Computed values

## boron nitride [No. 187], +4.5% biaxial strain in the (0001) plane, other dimensions held
rev-vdW-DF2 results
remark: doubtful
hole mass (harmonic mean over directions): 0.995 m_e